Computed values

crystal, symmetry, case, measured, functional, result
Ti₈C₅, R3̄m, (011̄2) facet, -, r2SCAN, DFT-r2SCAN adsorption energy of atomic fluorine -2.744 eV
ZrGeTe, P4/nmm, -, -, r2SCAN+rVV10, magnetic moment 0.00 μ_B/atom
Cs₂GeTe₄, Pnma, "Vac_Te (q = 0), Te-rich", -, r2SCAN+rVV10, formation energy E_f 0.96 eV
Zr8O2N3, C2/m, -, -, HSE06, magnetic moment 0.00 μ_B/atom
Dy₂ThRu, Pnma, -, -, r2SCAN, rigidity modulus 30 GPa; tensile modulus 77 GPa
LuBeGe, P6̄m2, (112̄2) facet, -, r2SCAN+rVV10, work function 3.98 eV
NiGeSb, Pbca, "(010) surface, no spin", -, r2SCAN, surface energy γ 0.73 J m-2
Ca₈Y, I4/mmm, -, -, r2SCAN, elongation of the Wulff polyhedron 1.12; Wulff shape flatness 1; area-averaged γ of the equilibrium crystal shape (ECS) 0.48 J m-2; nanoparticle formation energy (size 5 nm) 0.215 eV per atom; sphericity of the Wulff shape 0.92
BaIn2Te4, Cccm, -, -, r2SCAN, rigidity modulus 13 GPa; tensile modulus 32 GPa
Ti₄Cr₂Ge₅, Ibam, -, -, PBEsol, rigidity modulus 107 GPa; tensile modulus 263 GPa
ilmenite-type MgGeO3, R-3, -, density = 4.97 g/cm³ (ilmenite), r2SCAN, theoretical density 4.97 g/cm³; E_hull (compound itself excluded from the hull) -2 meV per atom; cohesive energy of the solid 5.15 eV per atom
Sr₄GeN₄, C2/c, "Vac_N (q = 0), N-rich", -, r2SCAN, formation energy E_f 2.23 eV